Computed values

Nb2TiRe in P2/m, #10, (001)-plane biaxial strain: -2.4%; PET-OMAD-S (machine-learned potential); E_strain 13.66 meV per atom; direction-averaged in-plane stress σ_ip (positive for tension) -5.634 GPa
Ta2NbWC4 in R3m, #160, shear strain of +4.5% between the [1-100] and [11-20] directions; PET-MAD-S 1.6 (machine-learned potential); E_strain 9.909 meV per atom; shear stress 6.618 GPa
CdZn4O5 in Cm, +1.6% biaxial strain in the (001) plane, other dimensions held; PBEsol (remark: doubtful); E_strain 5.311 meV per atom
GeScSbTe4 in I-4m2, +0.75% uniaxial strain along [001]; LDA; E_strain 0.593 meV per atom; longitudinal stress in uniaxial tension (+) or compression (−) 0.836 GPa
orthorhombic GdScO3, uniaxial ε_[010] = +1.6%, ε_⊥ = 0; rigid-ion Morse (force field); E_strain 2.366 meV per atom; longitudinal stress in uniaxial tension (+) or compression (−) 3.611 GPa
ordered Mg0.5Zn0.5O in R-3m, #166, (0001)-plane biaxial strain: -1%; rigid-ion Morse (force field); E_strain 2.150 meV per atom; direction-averaged in-plane stress σ_ip (positive for tension) -3.816 GPa
GeSi2O6 in C2, +1% biaxial strain in the (001) plane; PBEsol; E_strain 0.397 meV per atom; direction-averaged in-plane stress σ_ip (positive for tension) 0.733 GPa
ordered InGa0.5Al0.5O3 in R3, #146, shear strain of +1.5% between the [11-20] and [1-100] directions; PBEsol; E_strain 0.693 meV per atom; shear stress 1.362 GPa
rhombohedral Ba2BiTaO6, -3% biaxial (0001) strain at constant perpendicular cell length; PET-MAD-S 1.6 (machine-learned potential); E_strain 30.16 meV per atom; direction-averaged in-plane stress σ_ip (positive for tension) -10.93 GPa
Hf3Zr3SiC2N3 in Cm, #8, (001)-plane biaxial strain: -0.8%; PET-OMat-S (machine-learned potential); E_strain 1.925 meV per atom; direction-averaged in-plane stress σ_ip (positive for tension) -2.941 GPa
delta′-NbN, (0001)-plane biaxial strain: +3%; PET-OMat-S (machine-learned potential); E_strain 37.60 meV per atom; direction-averaged in-plane stress σ_ip (positive for tension) 17.59 GPa
Zn4S3O in P3m1, #156, (0001)-plane biaxial strain: -2%; HSE06 (remark: doubtful: it includes the strain energy of another functional's geometry); E_strain 16.15 meV per atom
Hf8C3N3 in C2/m, #12, (001)-plane biaxial strain: +2%; PET-OMAD-S (machine-learned potential); E_strain 13.46 meV per atom; direction-averaged in-plane stress σ_ip (positive for tension) 7.761 GPa
ordered W0.5Mo0.5O3 in Imma, #74, +3.6% uniaxial strain parallel to [001]; LDA; E_strain 7.522 meV per atom; longitudinal stress in uniaxial tension (+) or compression (−) 4.743 GPa
MnFe in P4/mmm, #123, (100)-plane biaxial strain: -4.5%; MEAM (force field); E_strain 37.66 meV per atom; direction-averaged in-plane stress σ_ip (positive for tension) -11.54 GPa
MnFe2Ni3 in Pmma, #51, -1.5% uniaxial strain parallel to [001]; PET-OMat-S (machine-learned potential); E_strain 0.677 meV per atom; longitudinal stress in uniaxial tension (+) or compression (−) -1.242 GPa
Y2ScAlO6 in P-6m2, #187, (0001)-plane biaxial strain: +1%; r²SCAN; E_strain 2.048 meV per atom; direction-averaged in-plane stress σ_ip (positive for tension) 2.542 GPa
ordered Al0.75Ga0.25As in P-43m, #215, -2.25% biaxial (111) strain at constant perpendicular cell length; GFN1-xTB (tight binding); E_strain 11.65 meV per atom; direction-averaged in-plane stress σ_ip (positive for tension) -3.959 GPa
V6SiAs in Pm-3, #200, -1% uniaxial strain parallel to [001]; PET-OMAD-S (machine-learned potential); E_strain 1.048 meV per atom; longitudinal stress in uniaxial tension (+) or compression (−) -2.708 GPa
WS2 in P63/mmc, +3% uniaxial strain along [11-20], other dimensions held; r²SCAN (remark: doubtful: it includes the strain energy of another functional's geometry); E_strain 0.636 meV per atom
Co6PtNi in P-6m2, #187, uniaxial ε_[0001] = +1.6%, ε_⊥ = 0; PBEsol (remark: doubtful); E_strain 3.716 meV per atom
fluorite-type NiSi2, -1.5% uniaxial strain parallel to [001]; PET-OMAD-S (machine-learned potential); E_strain 1.134 meV per atom; longitudinal stress in uniaxial tension (+) or compression (−) -1.887 GPa
ordered Na0.5Li0.5AsSe2 in Cm, #8, uniaxial ε_[010] = +2%, ε_⊥ = 0; PET-OMAD-S (machine-learned potential); E_strain 2.370 meV per atom; longitudinal stress in uniaxial tension (+) or compression (−) 1.662 GPa
ordered Sn0.125Si0.875C in Pm, #6, shear strain of +2.25% between the [010] and [001] directions; PET-MAD-S 1.6 (machine-learned potential); E_strain 2.276 meV per atom; shear stress 2.992 GPa